TlAu(SeO4)2 in C2/m
functional: HSE06, on the structure from r2SCAN+rVV10, of the electrons alone, at long wavelengths
index of refraction calculated with HSE06: 1.945
birefringence Δn calculated with HSE06: 0.322